Q: What does HSE06 give for the F_O-Sc_Hf associate in monoclinic HfO2 (P21/c, #14) (charge +1, spin 1/2, on the O site with 3 Hf at a mean 2.08 Å, about C1 symmetry, nucleus: Sc with 6 O at 2.09 to 2.21 Å and 1 F at 2.19 Å, part of the defect, 2.16 Å from the atom with the most spin)?
A: The local spin population from Voronoi analysis is -0.006 electrons, the spin-up minus spin-down s occupation in the atom's PAW sphere is -0.001 electrons, the local p-channel spin population (PAW-sphere projection) is -0.002 electrons and the Nd↑ − Nd↓ in the atom's PAW sphere is -0.007 electrons.